Calculated properties

Si₆ON₇ (P1), middle pair by PBE+D3 => theoretical largest spacing between adjacent energy levels near the Fermi level 1.746 eV, theoretical energy gap between occupied and unoccupied states 1.746 eV
alpha-bismuth triselenide, P_Se defect (3-fold site), 4.76% P by HSE06+D4 (remark: doubtful: the moment doesn't fit the electron count, so bands are partly filled on this k-mesh) => theoretical largest spacing between adjacent energy levels near the Fermi level 0.373 eV, theoretical energy gap between occupied and unoccupied states 0.000 eV, net spin magnetic moment per cell 0.750 Bohr magnetons, largest local spin magnetic moment μ_spin 0.173 Bohr magnetons [experimental value: undoped Bi2Se3 (R-3m): band gap 0.3 eV (298 K)]